DFT results

Within PET-OMat-S (machine-learned potential), trigonal Co₃Si₂Ge in P3̄m1, trigonal (remark: doubtful: the cell and its end members may not have kept one structure) is found to have an alloy formation enthalpy from the Pm3̄m parent compounds CoSi and CoGe of 24.89 meV per atom.